Computed values

B-V2O5 in C2/c, vanadium-site Rh, 12.5% Rh-doped by r²SCAN+rVV10 -> cell spin magnetic moment 2 μB, maximum site-projected spin moment 0.774 μB
Zn2SiO4-V in Imma, Si-site B, 1 out of 4 by r²SCAN+D3(BJ) (remark: doubtful: the moment doesn't fit the electron count, so bands are partly filled on this k-mesh) -> cell spin magnetic moment 0.514 μB, maximum site-projected spin moment 0.087 μB